DFT results

Calculations on the reaction O-AlMeCl* + O3 → O-AlCl(CH2-OOOH)* (oxidant's insertion; following O-H* + AlMe2Cl → O-AlMeCl* + CH4; the grafted Al is bonded to one O and one OH of the surface) on hydroxylated (101) surface of α-cristobalite SiO$_{2}$, 4.9 OH nm⁻², all single silanols (in-plane supercell area 1.63 nm²) with transition-state theory on r2SCAN+rVV10 (remark: not checked against measurements; one determinant describes ozone poorly; the saddle may be that of another motion) yield a log10 of the rate of crossing the barrier in s⁻¹ (from the gas at 1 Torr, per free site, 100 °C) of 1.0, a log10 of the rate of crossing the barrier in s⁻¹ (from the gas at 1 Torr, per free site, 200 °C) of 1.2, a log10 of the rate of crossing the barrier in s⁻¹ (from the gas at 1 Torr, per free site, 300 °C) of 1.4, a log10 of the rate of crossing the barrier in s⁻¹ (from the gas at 1 Torr, per free site, 400 °C) of 1.5, a log10 of the rate constant of crossing the barrier in s⁻¹ (from the adsorbed state, 100 °C) of 6.4 and a log10 of the rate constant of crossing the barrier in s⁻¹ (from the adsorbed state, 200 °C) of 7.7.